Calculated properties

Al3 As4 Ga2 In1 Sb2 (Cm) by PBEsol (remark: doubtful: the gap is so narrow that the bands may be crossed or inverted) => computed Eg^dir 0.105 eV
Ru5CoAl6 (P4/mmm) by LAK (remark: doubtful: it includes the strain energy of another functional's geometry) => ΔEf -0.68 eV atom⁻¹